compound & system & functional & quadrupole coupling eQVzz/h of ⁶⁹Ga [MHz] & field-gradient asymmetry η & net spin on the atom (in its Voronoi cell) [electrons] & net s spin on the atom (in its PAW sphere) [electrons] & net p spin on the atom (in its PAW sphere) [electrons] \\
\hline
hexagonal GaN & As at the N position next to Mn at the Ga position, charge 0, spin 2, about C3v symmetry, nucleus: Ga with 4 N at 1.94 to 2.01 Å, 4.55 Å from the atom with the most spin & HSE06 & 14.1 & 0.00 & 0.002 & 0.001 & 0.001 \\